Computed values

| crystal | symmetry | case | functional | result |
|---|---|---|---|---|
| CsRbNa2H4 | Cmc21 | - | r2SCAN meta-GGA | formation energy -0.2 eV per atom |
| Co$_{2}$ZrIn | Fm-3m | double counting: fixed, kelvin: 600 | PBEsol+DMFT at 600 K with a fixed double counting, paramagnetic | PM-state E$_{gap}$ (DMFT) 0.0 eV; mass enhancement m*/m from DFT+DMFT 2.1; DMFT electronic specific heat coefficient per formula unit 34.5 mJ/(mol K²); maximum persistent local magnetic moment along one axis in the paramagnetic state (DMFT) 0.5 μB; largest DMFT instantaneous on-site magnetic moment (z component) 1.49 μB |
| Fe$_{4}$O$_{5}$ | C2/m | - | r2SCAN+U | computed smallest direct band-gap energy E$_{g}$,dir 0.63 eV |
| CsMnWCl$_{7}$ | P4$_{2}$/mmc | - | r2SCAN+rVV10 | decomposition energy (negative if stable) 38 meV per atom |